[HISS] VSnO₄ (space group Cmmm, #65): elastic-constant Debye temperature TD = 706.3 K
[PET-OMAD-S (machine-learned potential)] Pd₈TeSe (space group C2, #5): elastic-constant Debye temperature TD = 213.6 K
[PET-OMAD-S (machine-learned potential)] In₂Ga₃N₃As₂ (space group Cm, #8): elastic-constant Debye temperature TD = 361.6 K
[PBEsol] Hf2Mo3Si4 (space group P21/c): elastic-constant Debye temperature TD = 454.2 K
[r2SCAN] Ti₅MoMn₆ (space group Immm, #71): elastic-constant Debye temperature TD = 497.6 K
[SevenNet-0 (machine-learned potential)] BaCuCrS3 (space group P21/m): elastic-constant Debye temperature TD = 267.0 K
[PBEsol] lanthanum dititanate (La₂Ti₂O₇) (space group C2/m, #12): elastic-constant Debye temperature TD = 314.4 K
[PBEsol] HfZr₃S₆ (space group C2/m, #12): elastic-constant Debye temperature TD = 383.0 K